1. BaCu2Sb2 (space group P4/nmm): HSE06 hybrid DFT computed energy band gap 0.00 eV
2. W4Nb3 (space group I4/mmm): HSE06 hybrid DFT computed energy band gap 0.00 eV